Task: estimate the a collision-limit estimate on ωB97M-V//PBE0-D3(BJ) result for the gas-phase reaction AlMe2(OH) → AlMe2 + OH (remark: not checked against measurements).
Answer: log10 of the upper limit to the high-pressure-limit rate constant (s⁻¹) at 200 °C -43.4, log10 of the upper limit to the high-pressure-limit rate constant (s⁻¹) at 300 °C -32.8 and log10 of the upper limit to the high-pressure-limit rate constant (s⁻¹) at 400 °C -25.4

Task: estimate the a collision-limit estimate on ωB97M-V//PBE0-D3(BJ) result for the gas-phase reaction [GaCl]2 → 2 GaCl (remark: not checked against measurements).
Answer: log10 of the upper limit to the high-pressure-limit rate constant (s⁻¹) at 200 °C 9.6, log10 of the upper limit to the high-pressure-limit rate constant (s⁻¹) at 300 °C 10.8 and log10 of the upper limit to the high-pressure-limit rate constant (s⁻¹) at 400 °C 11.6

Q: What does a collision-limit estimate on r²SCAN-D4//PBE0-D3(BJ) give for the gas-phase reaction BHBr2 → BBr2 + H (remark: not checked against measurements)?
A: The log10 of the upper limit to the high-pressure-limit rate constant (s⁻¹) at 200 °C is -28.4, the log10 of the upper limit to the high-pressure-limit rate constant (s⁻¹) at 300 °C is -20.5 and the log10 of the upper limit to the high-pressure-limit rate constant (s⁻¹) at 400 °C is -15.0.

Q: What does a collision-limit estimate on CCSD(T)//PBE0-D3(BJ) give for the gas-phase reaction PdCl2(cod) → PdCl(cod) + Cl (cod: 1,5-cyclooctadiene) (remark: not checked against measurements)?
A: The log10 of the upper limit to the high-pressure-limit rate constant (s⁻¹) at 200 °C is -13.7, the log10 of the upper limit to the high-pressure-limit rate constant (s⁻¹) at 300 °C is -8.2 and the log10 of the upper limit to the high-pressure-limit rate constant (s⁻¹) at 400 °C is -4.3.